DFT results

amorphous In-Zn-O with In:Zn = 1:5, Zn atom (bonded to 4 O at 1.91 to 2.08 Å), defect-free, quenched sample 5 / r2SCAN with semicore states (remark: such values missed their lab check; a learned potential made the glass) / C_Q(⁶⁷Zn) -17.3 MHz
As2Se3 in non-crystalline form, one NH3 molecule, at one cell's bottleneck, centred 2.27 Å from the nearest atom of the undisturbed glass, closest contact H to Se 2.64 Å, at the transition state / r2SCAN+rVV10 (remark: a learned potential made the glass; a lower path may be missing) / 7th highest harmonic frequency of the guest (host atoms fixed) 430 1/cm / 8th highest harmonic frequency of the guest (host atoms fixed) 300 1/cm / 9th highest harmonic frequency of the guest (host atoms fixed) 210 1/cm / 10th highest harmonic frequency of the guest (host atoms fixed) 120 1/cm / 11th highest harmonic frequency of the guest (host atoms fixed) 120 1/cm
F at the (11-22)[1-100] symmetric tilt grain boundary in hcp Ru, 1.06 solute atoms per nm² / PBEsol (remark: the same calculation in r2SCAN missed its lab check) / lowest segregation energy E_seg,min with respect to the most stable solute site in bulk Ru (negative if bound) -0.99 eV
unmodified α-Al2O3(0001) surface, ligand transfer O* + BF3 → O-BF2* + F*, which hands F to a top Al atom (originally bonded to 3 O), 1.37 nm² cell / r2SCAN+rVV10 / difference in zero-point energy between the transition state and the adsorbed state (TS minus adsorbed) -0.01 eV / zero-point energy correction to the transition-state energy, relative to the separated reactants 0.01 eV / ZPE correction to the adsorption energy before reaction 0.03 eV
4H-silicon carbide in P6_3mc, hexagonal, C_{Si}–C_{Si}, in its lowest form at each charge / DD-r2SCAN (remark: not checked against measurements) / minimum eigenvalue of the elastic dipole tensor P(q = +1), electron chemical potential at the VBM (positive for a defect that expands the host) -31.1 eV / middle eigenvalue of the elastic dipole tensor, charge state +1, EF at the valence band maximum (positive for lattice expansion) -25.9 eV / maximum principal elastic dipole, charge +1, EF − E_VBM = 0 (positive for expansion) -10.2 eV
amorphous In-Zn-O with In:Zn = 1:2, O atom (neighbours Zn at 1.96 Å (which has 4 O), Zn at 2.03 Å (4 O), Zn at 2.05 Å (4 O), Zn at 2.24 Å (5 O)), defect-free, quenched sample 2, 1 eV broadening, energy scale calibrated to ZnO's measured peak / LAK with a full core hole on r2SCAN geometries (remark: such values missed their lab check; a learned potential made the glass) / leading-edge position of the O K-edge XAS at σ_abs = 0.25 Mb 531.46 eV / center of gravity of the O K-edge absorption from 528 to 548 eV 538.16 eV / O K-edge XAS peak position (1st of 3 peaks) 533.2 eV / energy of the 2nd of 3 peaks in the O K-edge XANES 538.3 eV / E_peak (O K-edge absorption, peak 3 of 3) 543.8 eV
hydroxylated (001) surface of anatase TiO2 with 4.7 terminal OH groups per nm², surface O atom (bonded to H and Ti, and to Ti of the adsorbate; 0.4 Å above the adsorbate-free surface's top heavy atom) beside the adsorbed product of the step O-H* + Ti(OMe)4 → O-Ti(OMe)3* + MeOH, coverage 0.78 per nm² / PBEsol ΔSCF on r2SCAN+rVV10 geometries (remark: its lab check passed, but had no case like this; the real surface's full reconstruction is left out; the product may have lower forms) / O 1s BE (vs. E_vac of the adsorbate-free surface, one-point calibration to experiment) 537.63 eV / O 1s binding energy shift relative to the substrate peak 1.94 eV
wurtzite zinc oxide in P6_3mc, hexagonal, S_{O}–N_{O}, charge +2, spin 1/2, about C1 symmetry, nucleus: Zn with 2 O at 1.85 to 1.86 Å, 1 N at 2.07 Å and 1 S at 2.38 Å, 2.07 Å from the atom with the most spin / r2SCAN on HSE06 geometries / CQ(⁶⁷Zn) 53.3 MHz / net spin within the atom's Voronoi cell 0.051 electrons
amorphous In-Ga-Zn-O (In:Ga:Zn = 1:2:1), Ga atom (neighbours O at 1.83, 1.84, 1.85, 1.99 and 2.08 Å; nearest metal Ga at 2.86 Å), defect-free, quenched sample 6 / r2SCAN (remark: not checked against measurements; a learned potential made the glass) / initial-state Ga 1s core-level binding energy shift relative to the Ga average in the defect-free film -0.34 eV
bare monoclinic-phase ZrO2 (-111) substrate, C atom (bonded to H and 2 C; one of 4 alike) of intact adsorbed benzotriazole, coverage 0.75 per nm² / r2SCAN ΔSCF on r2SCAN+rVV10 geometries (remark: not checked against measurements) / core-level C 1s binding-energy shift (relative to C bonded to H and 2 C in gaseous benzotriazole, a mean over 4 such atoms) 0.21 eV / initial-state part of the C 1s shift (relative to C bonded to H and 2 C in gaseous benzotriazole, a mean over 4 such atoms) 1.27 eV / final-state (screening) part of the C 1s shift (relative to C bonded to H and 2 C in gaseous benzotriazole, a mean over 4 such atoms) -1.06 eV
hydroxylated (001) face of monoclinic-phase HfO2 bearing 7.6 bridging OH groups per square nanometer, C atom (in C11H24HfN3; bonded to H, 2 C and Hf; one of 5 alike) of reacted HfCp(NMe2)3 (turned into C11H24HfN3 (with H from the slab, on Hf and O)), coverage 0.95 per nm² / PBEsol ΔSCF on r2SCAN+rVV10 geometries (remark: its lab check passed, but had no case like this; other products may be lower) / C 1s BE (vs. E_vac of the adsorbate-free surface, one-point calibration to experiment) 290.02 eV
amorphous In-Ga-O with In:Ga = 3:1, O atom (bonded to 2 In and 2 Ga; 3.59 Å from the defect) at an O vacancy holding two H (charge +2; as one H on metal and a hydroxyl; the missing O was bonded to 2 In and 2 Ga; nearest metals Ga at 1.8 Å, In at 2.4 Å, Ga at 2.4 Å, In at 2.4 Å and Ga at 3.4 Å) / r2SCAN (remark: such values missed their lab check; a learned potential made the glass) / ¹⁷O QCC (C_Q) -1.98 MHz / asymmetry parameter of the nuclear quadrupole interaction 0.86
IrCl(CO)3* → IrCl(CO)2* + CO* on CH3-precovered Ir(111) (5.8 CH3/nm²), 1.03 nm² cell / RPBE//rev-vdW-DF2 (remark: the saddle has no imaginary mode on a rigid slab; the layer rearranges into a higher form than its reference, and a lower one may exist) / transition-state energy relative to the gas-phase reactant 0.64 eV / change in apparent activation energy relative to the clean surface, both measured from the gas phase 2.18 eV
a shorted capacitor of wurtzite Al0.67Sc0.33N (0001) between Mo(110) electrodes, 8 cation planes thick, ordered alloy with zigzag chains of the rarer cation, bcc Mo strained to fit the film, abrupt single-domain model, with 1 N removed and 1 O added for each outermost cation at its top interface, polarized away from the top interface, at the interface that the polarization points away from / r2SCAN+rVV10 (remark: not checked against measurements) / number of contacts from film O to electrode Mo, normalized by interface area 4.8 per nm² / shortest contact distance between film O and electrode Mo atoms 2.35 Å / average O(film)–Mo(electrode) contact distance 2.50 Å / number of contacts from film Sc to electrode Mo, normalized by interface area 18.1 per nm² / shortest contact distance between film Sc and electrode Mo atoms 2.69 Å / average Sc(film)–Mo(electrode) contact distance 3.43 Å
amorphous Ga-Zn-O with Ga:Zn = 1:5, Zn atom (neighbours O at 1.89, 2.00, 2.01 and 2.14 Å; nearest metal Ga at 2.97 Å; 2.6 Å from the defect) at interstitial H (charge +1; as a hydroxyl; nearest metals Zn at 2.6 Å, Zn at 2.6 Å, Zn at 2.7 Å, Zn at 3.1 Å and Ga at 3.4 Å) / r2SCAN ΔSCF (remark: not checked against measurements; a learned potential made the glass; includes a lasting rearrangement of the glass; without the cell's charged background, about 0.2 eV higher per unit of positive charge) / ΔEB(Zn 2p) with respect to the pristine-film Zn average 0.34 eV
amorphous In-Ga-Zn-O (In:Ga:Zn = 5:1:3), In atom (with a share of the trapped electrons; neighbours O at 2.15, 2.18, 2.18 and 2.22 Å; nearest metal In at 2.90 Å; 1.77 Å from the defect) at an O vacancy holding one H (charge -1; as H on metal; the missing O was bonded to 4 In; nearest metals In at 1.7 Å, In at 1.8 Å, In at 2.2 Å, In at 2.4 Å and Zn at 3.2 Å) / LAK on r2SCAN geometries (remark: such values missed their lab check, which had only other elements; a learned potential made the glass; it may ionize in a larger cell; metals trap two of the electrons, and in HSE06 such forms are almost never as stable as charge +1) / ¹¹⁵In quadrupole coupling C_Q (eQV_zz/h) 111 MHz / asymmetry parameter of the nuclear quadrupole interaction 0.18